Calculated properties

Compound & Symmetry & Case & Functional & Average nearest-neighbour interatomic distance [angstrom] & Vertical distance between the film's topmost and bottommost nuclei [angstrom] & Shortest interatomic distance d_min [angstrom] \\
\hline
(100) orthorhombic Sc2SbSe surface & Pnma & slab thickness = 16.9 Å & DFT-r2SCAN & 2.697 & 16.10 & 2.518 \\